formula & symmetry & functional & result \\
\hline
VTaMoRu & No. 99 & PBEsol+SOC & mean density of states in a window of roughly ±0.2 eV centred on E_F 0.478 states/eV per atom; average v_F 3.510 10⁵ m/s \\
Sr₂Zn₃Ge & No. 166 & HISS & mean density of states in a window of roughly ±0.2 eV centred on E_F 0.454 states/eV per atom \\
ScRhCuAl & No. 216 & DFT-LDA & mean density of states in a window of roughly ±0.2 eV centred on E_F 0.548 states/eV per atom; average v_F 5.269 10⁵ m/s \\
SrRuRhP₂ & No. 119 & AM05 & mean density of states in a window of roughly ±0.2 eV centred on E_F 0.359 states/eV per atom \\